Calculated properties

Q: What does r2SCAN+rVV10 give for WS2(0001) grown on Ba3P14(011)?
A: The work of separation (WoS) is 0.0328 J m-2, the smallest cross-interface atomic separation is 3.27 Å and the dipole-induced potential shift at the interface is -0.0151 eV.

Q: What does r2SCAN+rVV10 give for R-3 Mo3Te4(11-20) on I-42m Cu2CdSiTe4(103)?
A: The smallest cross-interface atomic separation is 2.51 Å and the dipole-induced potential shift at the interface is 0.563 eV.

Task: estimate the r2SCAN+rVV10 result for Ru(0001) on TaN-ended TaN(10−11) (tungsten carbide structure).
Answer: interfacial cleavage energy 4.10 J m-2, work of adhesion W_ad (at most 2γ_metal) 4.10 J m-2, Young's contact angle 74.6 deg and metal–substrate distance 2.07 Å

Q: What does r2SCAN+rVV10 give for Ag(111) in contact with W-ended WC(0001)?
A: The interfacial cleavage energy is 2.89 J m-2, the work of adhesion W_ad (at most 2γ_metal) is 2.48 J m-2, the Young's contact angle is 0 deg and the metal–substrate distance is 2.50 Å.

Q: What does r2SCAN+rVV10 give for V(110) grown on hexagonal MoS2(0001), fit 2 (remark: this method failed a lab check: work of separation)?
A: The work of separation (WoS) is 2.08 J m-2.

Q: What does r2SCAN+rVV10 give for Sr2B2O5(101) grown on ScAlO3(001)?
A: The work of separation (WoS) is 1.24 J m-2, the smallest cross-interface atomic separation is 1.49 Å and the dipole-induced potential shift at the interface is -4.10 eV.

Q: What does r2SCAN+rVV10 give for Ca2 F2 S1 [P-3m1]?
A: The ρ is 2.92 g/cm^3, the energy relative to competing phases is 37 meV/atom and the cohesive energy (E_coh) is 5.39 eV/atom.

Q: What does r2SCAN give for the HfB2/GaP(100) interface?
A: The interfacial energy per unit area (γ_int) is 1.66 J m-2.